DFT results

Task: estimate the rev-vdW-DF2 result for Mo((CH3)3CN)(N(CH3)2)2 adsorbed on Mo/Si-terminated tetragonal MoSi2(110).
Answer: longest C-N bond length within the adsorbate 1.48 Å